DFT results

At the harmonic transition-state theory on RPBE//rev-vdW-DF2 level, the conversion of adsorbed Cp to adsorbed CHCHCHCHCH on Ru(10-11) shows a log₁₀ of the forward rate constant kf (s⁻¹) at 200 °C of 7.2, a log₁₀ of the forward rate constant kf (s⁻¹) at 300 °C of 8.2, a log₁₀ of the forward rate constant kf (s⁻¹) at 400 °C of 9.0 and a log10 kb(300 °C) in s⁻¹, backward reaction of 6.8.

According to r2SCAN+rVV10, an isolated slab with 6 metal-atom layers built from bulk antipolar Pbca ZrO2 in the (010) orientation ((a, b, c) = (10.1, 5.3, 5.1) Å for indexing, 2:1 F-for-O exchange on both faces, 2 O replaced per face per 51 Å² cell) (remark: not checked against measurements) has an average Bader charge per cation in cation layer 1 from each surface, both sides averaged of 2.70 e, an average Bader charge per cation in cation layer 2 from each surface, both sides averaged of 2.68 e and an average Bader charge per cation in cation layer 3 from each surface, both sides averaged of 2.68 e.